| Compound | Space group | Case | Theory | Remark | Result | lab value |
|---|---|---|---|---|---|---|
| In₈TeSSe₆ | Cm | neutral Se monovacancy (V_Se) (site 2 of 6), 32-atom cell, μi = μi(pure element) | PET-OMAD-S+D3(BJ) (machine-learned potential) | - | defect formation enthalpy ΔHf 2.33 eV | - |
| rock-salt SrSe | Fm-3m | neutral Sr vacancy, 32-atom cell | r2SCAN | - | mean outward displacement of first-shell atoms from the defect site 0.084 Å; largest displacement of a host atom 0.084 Å | - |
| CoCuAl | F4̄3m | (110) surface plane, 7.7 Å slab | r2SCAN | doubtful: it includes the strain energy of another functional's geometry | surface energy γ 0.34 J m-2 | - |
| ScIn₂Cu₃O₆ | C2/m | (010) surface plane, 9.8 Å slab | r2SCAN+D3(BJ)-ATM | - | IP 4.36 eV | - |
| ordered Zr₀.₂₅Hf₀.₇₅O₂ | P2/m | substitutional Cl on the O site (Cl_O) (site 3 of 4), 1 in every 16 substituted | PBE | doubtful | net spin magnetisation per cell 0.500 Bohr magnetons; maximum site-projected spin moment 0.086 Bohr magnetons | - |
| ordered Ge₀.₅Si₂.₅N₄ | I4̄ | neutral Ge on the Si site (Ge_Si) (site 2 of 2), 28-atom simulation cell | LAK | - | calculated largest Eg near the Fermi energy 4.584 eV; calculated energy gap between occupied and unoccupied states 4.584 eV | - |
| CdHgTe2 | R3m | (11-20) surface, 9.4 Å film | PBE | - | surface energy γ 0.15 J m-2 | - |
| disodium chromate | Cmcm | - | HSEsol | - | calculated E_gap 4.08 eV | - |
| C40 niobium disilicide | P6₄22 | (0001) surface plane, 4.4 Å slab | PET-OMat-S (machine-learned potential) | doubtful | surface energy γ 1.90 J m-2 | - |
| Sc3InN4 | Pm-3m | neutral Sc vacancy, 32-atom cell | PBE | doubtful: the moment doesn't fit the electron count, so bands are partly filled on this k-mesh | net spin magnetisation per cell 1.469 Bohr magnetons; maximum site-projected spin moment 0.132 Bohr magnetons | - |
| titania | P3₁21 | - | PBEsol | - | ρ_calc 2.245 g/cm³; a-axis lattice constant 5.712 Å; c-axis length 6.273 Å; average distance between Ti and its 4 nearest neighbours 1.808 Å | TiO2 (tetragonal): density 4.26 g/cm³ (colourless tetragonal form) |
| HfNbAlC | P-6m2 | Zr substituting for Nb (site 1 of 2), 25% Zr | PBE | - | electronic DOS in a window of about ±0.4 eV centered on the Fermi energy 0.344 states/eV per atom | - |
| K4SeTe | R-3m | (11-20) surface, 8.3 Å film | HSE06@PBE | - | IP 4.31 eV | - |
| NbRuCoAl | P4mm | (110) surface, 4.3 Å film | r2SCAN | doubtful | electronic DOS in a window of about ±0.2 eV centered on the Fermi energy 0.796 states/eV per atom | - |
| GeCu₂O₄ | Fddd | substitutional Sb on the Cu site (Sb_Cu), 1 in every 8 substituted | PBEsol | - | a-axis lattice constant 8.064 Å; unit-cell parameter b 8.086 Å; c-axis length 9.630 Å; mean dopant-site bond length (CN = 4) 2.199 Å; relative variation of the volume per atom 3.132 % | - |
| Ge6Si | C2/m | - | PBE | - | E_f 0.01 eV per atom | - |